Within r2SCAN, Lu3Si5 on top of Si(111), with Al segregated at the interface is found to have an interfacial energy per unit area (γ_int) of 0.32 J/m². TiTe on top of ZnO(0001) was studied in r2SCAN, where its interfacial energy per unit area (γ_int) equals -4.21 J/m². Within r2SCAN, RhGa on top of AlN(000-1) is found to have an interfacial energy per unit area (γ_int) of 2.26 J/m². Ta on top of 4H-SiC(000-1) was studied in r2SCAN, where its interfacial energy per unit area (γ_int) equals 0.95 J/m². AuSn on top of Si(110) was studied in r2SCAN, where its interfacial energy per unit area (γ_int) equals 0.69 J/m². PdGa5 on top of AlN(000-1) was studied in r2SCAN, where its interfacial energy per unit area (γ_int) equals 1.57 J/m². Nb2Se3 on top of Si(110) was studied in r2SCAN, where its interfacial energy per unit area (γ_int) equals 0.94 J/m². Within r2SCAN, VNi2 on top of 3C-SiC(110) is found to have an interfacial energy per unit area (γ_int) of 1.85 J/m². Within r2SCAN, YZn on top of Si(110) is found to have an interfacial energy per unit area (γ_int) of -0.21 J/m². Within r2SCAN, ScAg on top of InAlAs2(110) is found to have an interfacial energy per unit area (γ_int) of -1.13 J/m². Ti2AlN on O-terminated diamond(001) was studied in r2SCAN, where its interfacial energy per unit area (γ_int) equals -6.88 J/m². Rh2Ge on top of O-terminated diamond(110) was studied in r2SCAN, where its interfacial energy per unit area (γ_int) equals 1.84 J/m². Within r2SCAN, NiSi2 on top of 3C-SiC(110) is found to have an interfacial energy per unit area (γ_int) of 1.88 J/m². Within r2SCAN, YCu2 on GaN(10-10) is found to have an interfacial energy per unit area (γ_int) of 0.11 J/m². NbNi3 on α-Ga2O3(0001) was studied in r2SCAN, where its interfacial energy per unit area (γ_int) equals 1.54 J/m². AuCu3 on Ge(001) was studied in r2SCAN, where its interfacial energy per unit area (γ_int) equals 0.91 J/m².